PBEsol predicts that a perfect crystal of bcc Mo (tension normal to (114) at 0 K, lateral lattice fixed, no shear, smallest cell so no slip is possible, tensile stress positive) has a normal stress σ at a strain of 18% of 41.2 GPa, a normal stress σ at a strain of 21% of 42.0 GPa, a normal stress σ at a strain of 24% of 42.3 GPa, a normal stress σ at a strain of 27% of 42.4 GPa, a normal stress σ at a strain of 30% of 42.4 GPa and a normal stress σ at a strain of 30.75% of 42.4 GPa.
r²SCAN predicts that Sb substituting for Cu at the Σ5 (310)[001] symmetric tilt grain boundary in fcc Cu (one Sb atom per 0.20 nm² of boundary, pulled along its normal at 0 K with the lateral lattice held, 40-site bicrystal 3.6 Å across at its narrowest with boundaries 12 Å apart, strain counted from the clean bicrystal's length, tension positive) has a normal stress σ at a strain of 0% of -6.0 GPa, a normal stress σ at a strain of 3% of -0.3 GPa, a normal stress σ at a strain of 6% of 4.6 GPa, a normal stress σ at a strain of 9% of 8.5 GPa, a normal stress σ at a strain of 12% of 11.5 GPa and a normal stress σ at a strain of 15% of 12.6 GPa.
PBEsol predicts that the P interstitial at the Σ3 [1-10](111) symmetrical tilt boundary of bcc W (0.17 nm² of GB area per P atom, stretched perpendicular to the GB plane at 0 K, in-plane lattice parameters fixed, bicrystal of 30 sites, 4.5 Å minimum width, GBs 14 Å apart, strain measured from the undoped bicrystal length, tension taken as positive) (remark: not fully relaxed) has a normal stress σ at a strain of 18% of 15.9 GPa.
PBEsol predicts that the Σ9 (221)[1-10] symmetric tilt grain boundary in CsCl-type NiAl (uniaxial strain along the GB normal at 0 K with no lateral strain, 56-site bicrystal supercell, shortest dimension 4.0 Å, 14 Å between GBs, E_cut = 450 eV, zero strain at the clean bicrystal length, positive in tension) (remark: a lower structure of the boundary may exist) has a normal stress σ at a strain of 0% of -0.1 GPa, a normal stress σ at a strain of 3% of 6.6 GPa, a normal stress σ at a strain of 6% of 12.0 GPa, a normal stress σ at a strain of 9% of 16.1 GPa, a normal stress σ at a strain of 12% of 18.9 GPa and a normal stress σ at a strain of 15% of 20.4 GPa.